First-principles data

Compound	Space group	Case	Theory	IP [eV]
titanium oxide (TiO2)	-	slab model of the (100) surface, approximately 12 Å thick	PW91	6.07
cadmium mercury zinc selenide (CdHgZnSe3)	P3m1	(11-20) facet, slab thickness = 4.2 Å	DFT (PBE)	5.67
beta-Si3N4	P6_3/m	(0001) facet, slab thickness = 5.9 Å	HSE06@PBE	7.05
PbSnSSe	R3m	(11-20) facet, slab thickness = 12.8 Å	HSE06@PBE	4.84